{"formula": "α-cristobalite SiO2(101) with 4.9 single silanols per nm²", "case": "reaction O-SiH2I* + N2O → O-SiHI(OH)* + N2 (oxidant's insertion; following O-H* + SiH2I2 → O-SiH2I* + HI; the grafted Si is bonded to one O of the surface), 1.63 nm² cell", "xc": "rev-vdW-DF2//r2SCAN+rVV10", "remark": "not checked against measurements", "barrier height ΔE‡ referenced to the adsorbed reactant state [eV]": 1.73, "relative energy of the TS (separated reactants = 0) [eV]": 1.46, "transition-state energy relative to the adsorbed products [eV]": 5.42, "overall kinetic barrier (largest E_later − E_earlier over all pairs of states, counting desorption) [eV]": 1.73}
{"formula": "hydrogen-passivated silicon (111) surface", "case": "reaction SnH4(g) + H* → SnH3* + H2(g) (exchange with a surface group; the molecule's Sn atom gives one of its own H atoms to the leaving group, and takes the surface's) at a surface Si atom, cell area 1.15 nm²", "xc": "RPBE//r2SCAN+rVV10", "remark": "not checked against measurements", "barrier height ΔE‡ referenced to the adsorbed reactant state [eV]": 1.91, "relative energy of the TS (separated reactants = 0) [eV]": 2.00, "transition-state energy relative to the adsorbed products [eV]": 2.19, "overall kinetic barrier (largest E_later − E_earlier over all pairs of states, counting desorption) [eV]": 2.00}
{"formula": "amorphous Si3N4 with 4.3 NH2 and 4.3 NH per nm²", "case": "etch step (*N)2SiF2 + HF(g) + HF(g) → (*N)SiF3 + *NH + HF(g) (HF breaking the Si-N back bond, with a second HF as the proton's relay; once the site has reacted with 1 HF), at the Si that starts bonded to F at 1.59, F at 1.61, N at 1.73 and N at 1.75 Å, whose 1.73 Å bond breaks, 1.16 nm² cell", "xc": "r2SCAN+rVV10", "remark": "this method missed its lab check on barriers; a higher saddle may lie on the way; a proton is already shared or passed in the adsorbed state; its edge-sharing tetrahedra may be unusually reactive; one patch of a glass that a learned potential made; one site of one small amorphous model; the surface is metastable, as it has a lower form", "ΔE‡ relative to the adsorbed reactants [eV]": 1.48, "overall barrier height (greatest energy of any state above any preceding one, desorption steps included) [eV]": 1.48}
{"formula": "bare α-Al₂O₃(11̄02) slab", "case": "etch step CH3F(g) → CH3 (on 1 O) + F (on 1 Al) (CH3F breaking its C-F bond), cell area 1.22 nm²", "xc": "HSE06-D3(BJ)//r2SCAN+rVV10", "remark": "not checked against measurements", "ΔE‡ relative to the adsorbed reactants [eV]": 1.87, "relative TS energy (separated reactants = 0) [eV]": 1.07, "activation energy of the reverse reaction [eV]": 2.66}
{"formula": "germanium (100)-(2×1) with a single fluorine on each dimer atom", "case": "etch step (*Ge)GeF3 + Br(g) → *Ge• + GeBrF3(g) (Br• breaking the last Ge-Ge back bond; once the site has reacted with 2 F2), 1.28 nm² supercell", "xc": "RPBE//r2SCAN+rVV10", "remark": "r2SCAN+rVV10 missed its lab check on barriers; a barrierless path may exist; any barrier to the etchant's arrival is left out; its electronic state is in doubt; semilocal DFT tends to lower or remove radicals' barriers; the saddle covers only a later part of the step", "activation energy from the initial state [eV]": -0.16}
{"formula": "hydroxylated rutile SnO2(110), with 4.7 terminal OH and 4.7 bridging OH per nm²", "case": "reaction O-H* + Hf(NMe2)4 → O-Hf(NMe2)3* + HNMe2 (first ligand exchange), 1.29 nm² cell", "xc": "r2SCAN+rVV10", "remark": "this method missed its lab check on barriers; no saddle was found; sensitive to the slab's thickness", "activation energy from the start of the reaction path [eV]": 0.00}